DFT results

With r2SCAN+rVV10 shifted to the HSE06 gap, we obtain for LiI in Fm-3m an onset of direct absorption at 10 per μm of 5.77 eV, a direct absorption at 589 nm of 0.00 per μm and an efficiency of an ideal solar cell 0.5 μm thick by direct absorption of 0.0 %.
Calculations on NbIrP in Pnma with DFT-r2SCAN yield a volume of 14.4 Å³ per atom.